First-principles data

According to rev-vdW-DF2, the reaction Rh(Me-amd)(CO)2* → Rh(CO)2* + Me-amd* on Rh(111) precovered with 1.9 Me-amd per nm² (1.57 nm² cell, Me-amd: N,N'-dimethylacetamidinate) (remark: the saddle has no imaginary mode on a rigid slab; the saddle is mainly another motion than the bond's breaking) has a d_TS(Rh-N), breaking bond of 2.32 angstrom, a net Bader charge of the adsorbate at the transition state of -0.71 e and a ΔZPE‡ (forward) of 0.00 eV.